Calculations on Ni on Sn's site in rutile SnO2 (P42/mnm) (charge -1, spin 3/2, about D2h symmetry, nucleus: Ni with 6 O at 2.00 to 2.03 Å, part of the defect and with the most spin) with HSE (remark: transition-metal guests' couplings missed their lab check; the ground state is unsure; the orbital term is left out, and may be large) yield a dipolar hyperfine parameter T for ⁶¹Ni (A∥ = A_iso + 2T) of 16.3 MHz.
Calculations on Ni replacing Al in α-Al₂O₃ (R3̄c) (charge 0, spin 1/2, about C1 symmetry, nucleus: Ni with 6 O at 1.87 to 2.01 Å, part of the defect and with the most spin) with DD-PBE0 on HSE06 geometries (remark: transition-metal guests' couplings missed their lab check; the orbital term is left out, and may be large) yield a dipolar hyperfine parameter T for ⁶¹Ni (A∥ = A_iso + 2T) of 76.6 MHz.
Calculations on Ni replacing B in cubic BN (charge -1, spin 1, about Cs symmetry, nucleus: Ni with 4 N at 1.81 to 1.82 Å, part of the defect and with the most spin) with PBEsol on HSE06 geometries (remark: transition-metal guests' couplings missed their lab check; the orbital term is left out, and may be large) yield a dipolar hyperfine parameter T for ⁶¹Ni (A∥ = A_iso + 2T) of 20.8 MHz.
Calculations on Ni replacing Si in zinc-blende Si₀.₅Ge₀.₅ (an ordered alloy, charge -2, spin 1, about C3v symmetry, nucleus: Ni with 4 Ge at 2.33 Å, part of the defect and with the most spin) with PBEsol on HSE06 geometries (remark: transition-metal guests' couplings missed their lab check; not a gapped ground state in this method; the orbital term is left out, and may be large) yield a dipolar hyperfine parameter T for ⁶¹Ni (A∥ = A_iso + 2T) of 3.46 MHz.
Calculations on Ni on Si's site in Si2N2O (Cmc21) (charge 0, spin 2, about C1 symmetry, nucleus: Ni with 1 O at 1.77 Å and 3 N at 1.84 to 1.90 Å, part of the defect and with the most spin) with HSE (remark: transition-metal guests' couplings missed their lab check; the orbital term is left out, and may be large) yield a dipolar hyperfine parameter T for ⁶¹Ni (A∥ = A_iso + 2T) of 9.01 MHz.
Calculations on Ni replacing Mg in MgO (Fm3̄m) (charge +1, spin 1/2, about D4h symmetry, nucleus: Ni with 6 O at 1.94 to 2.13 Å, part of the defect and with the most spin) with PBEsol on HSE06 geometries (remark: transition-metal guests' couplings missed their lab check; the orbital term is left out, and may be large) yield a dipolar hyperfine parameter T for ⁶¹Ni (A∥ = A_iso + 2T) of -66.0 MHz.
With DD-PBE0 on HSE06 geometries, we obtain for Ni replacing Si in 3C-SiC (F4̄3m) (3C polytype, charge +1, spin 1/2, about C3v symmetry, nucleus: Ni with 4 C at 1.92 to 1.93 Å, part of the defect and with the most spin) (remark: transition-metal guests' couplings missed their lab check; the orbital term is left out, and may be large) a dipolar hyperfine parameter T for ⁶¹Ni (A∥ = A_iso + 2T) of -45.1 MHz.